Q: What does PBEsol+DMFT give for Cs2NaNbOH5 in I4mm?
A: The largest lasting moment of a d shell in the paramagnet is 1.060 μB and the largest instantaneous moment of a d shell is 1.722 μB.

Q: What does r2SCAN+rVV10 give for SrPbW$_{2}$O$_{8}$ in #82?
A: The theoretical band gap is 4.1 eV.